Simulation summary

| Crystal | System | Method | Remark | Result |
|---|---|---|---|---|
| gaseous MoCl3(NCMe)2⁻ | quintet, in loosely held pieces, anion of: bis(acetonitrile)trichloromolybdenum | ωB97X-D3(BJ) | - | shortest Mo-Cl distance 2.390 Å; shortest Mo-N distance 2.160 Å |
| reaction [Zn(C3H2O4)(H2O)4](aq) ⇌ [Zn(C3H2O4)(OH)(H2O)3]⁻(aq) + H⁺(aq) | ligand, in any protonation state: malonate | LC-ωPBE-D3(BJ)/SMD//B3LYP-D4 with no outer waters and a literature proton hydration energy | the same calculation in ωB97M-V/SMD missed its lab check; the method's mean absolute error on like measurements is 4.1 log units | pKa at 25 °C 14.3 |
| the gas-phase dissociative electron attachment e⁻ + ScMe3 → ScMe2 + CH3⁻ | - | B2GP-PLYP-D3(BJ)//ωB97X-D3(BJ) | not checked against measurements | thermochemical threshold energy at 0 K 2.91 eV |
| amorphous ternary oxide containing indium and gallium in a mole ratio of 1 to 2 | Ga atom (bonded to 5 O; 2.69 Å from the defect) at interstitial H (charge -1; as H on metal; nearest metals In at 1.9 Å, In at 1.9 Å, Ga at 2.7 Å, Ga at 2.8 Å and Ga at 3.3 Å) | r²SCAN | not checked against measurements; a learned potential made the glass; usually not the lowest form at this charge; without the cell's charged background, about 0.2 eV higher per unit of positive charge; with the core hole its sign may differ | initial-state Ga 1s binding-energy shift (relative to its element's mean in the defect-free film) 0.05 eV; initial-state Ga 1s binding-energy shift (relative to the same atom without the defect) 0.22 eV |